First-principles data

(010) Hg3Zn2SeTe4 surface [Imm2], slab thickness = 4.4 Å by HISS → calculated min. direct gap 2.309 eV
Ta2V3Re6Si [Amm2] by PET-MAD-S 1.6 (machine-learned potential) → transverse elastic wave velocity in the polycrystal 2.446 km s⁻¹, θD from elastic constants 333.9 K
Ni8Ge [I4/mmm], Fe dopant on a Ni site (Fe_Ni) (next to 1 Ge and 11 Ni), 1 in every 24 substituted by r²SCAN → DOS within ~0.4 eV of EF 0.992 states/eV per atom, spin polarization near the Fermi level -56.88 %, total spin magnetic moment of the cell 14.08 μB, largest single-site spin moment (m_max) 3.100 μB
(100) TaVMo surface [P4/nmm], slab thickness = 7.8 Å by TM → DOS within ~0.2 eV of EF 0.889 states/eV per atom
NaAuC2 [P4/mmm] by r²SCAN → B0 53 GPa
(100) VRh surface [Cmmm], slab thickness = 11.5 Å by PBEsol → E_vac − EF 4.6 eV
(010) Ag4SiSe4 surface [Cm], slab thickness = 4.4 Å by HISS → calculated min. direct gap 0.705 eV
(11-20) BaCa2Zn2Ga2 surface [R-3m], slab thickness = 6.8 Å by r²SCAN → mean nearest-neighbour (NN) spacing 2.839 Å, separation of the film's two opposite outermost atomic planes 5.776 Å, shortest interatomic distance 2.546 Å